Crystal  Space group  System  expt.  Theory  Crystallographic density D_x [g cm⁻³]  Mean nearest-neighbour distance [Å]  d_min(Si–first shell) [Å]  Longest Si–X distance (X = first-shell neighbor) [Å]  Average strain perpendicular to the loading direction [%]
Mg2Si  Fm-3m  +1.5% uniaxial strain along [001]  unstrained Mg2Si (Fm-3m): density 2 g/cm³ (300 K, X-ray)  PBEsol  1.994  2.748  2.748  2.748  -0.247